Calculated properties

the gas-phase dissociation MoCp2(OH) → MoCp2 + OH was studied in B2GP-PLYP-D3(BJ)//ωB97X-D3(BJ) (remark: not checked against measurements), where its bond dissociation energy D_0 equals 3.23 eV.
Within CCSD(T)//ωB97X-D3(BJ), the removal of one fluorine atom from an isolated ZrF(OH) molecule to leave Zr(OH) (remark: not checked against measurements; a ground state's spin is unsure) is found to have a bond dissociation energy D_0 of 6.53 eV.
the gas-phase dissociation GeCl3(OCH2CF3) → GeCl3 + OCH2CF3 was studied in ωB97M-V//ωB97X-D3(BJ) (remark: not checked against measurements), where its bond dissociation energy D_0 equals 3.61 eV.
the removal of one hydrogen atom from an isolated GaHF$_2$ molecule to leave GaF$_2$ was studied in CCSD(T)//ωB97X-D3(BJ) (remark: not checked against measurements), where its bond dissociation energy D_0 equals 3.46 eV.
Within B2GP-PLYP-D3(BJ)//ωB97X-D3(BJ), vapor-phase Ru(CO)$_2$(PH$_3$) splitting into neutral Ru(CO)$_2$ and PH$_3$ fragments (remark: not checked against measurements) is found to have a bond dissociation energy D_0 of 1.58 eV.
the gas-phase dissociation RhCp(CO)(SMe2) → Rh(CO)(SMe2) + Cp was studied in B2GP-PLYP-D3(BJ)//ωB97X-D3(BJ) (remark: not checked against measurements), where its bond dissociation energy D_0 equals 3.65 eV.
Within PBE0-D3(BJ)//ωB97X-D3(BJ), the gas-phase dissociation TaH2F → TaHF + H (remark: not checked against measurements; a ground state's spin is unsure) is found to have a bond dissociation energy D_0 of 3.21 eV.
the gas-phase dissociation MnI(CO)5 → MnI(CO)4 + CO was studied in B2GP-PLYP-D3(BJ)//ωB97X-D3(BJ) (remark: not checked against measurements), where its bond dissociation energy D_0 equals 1.51 eV.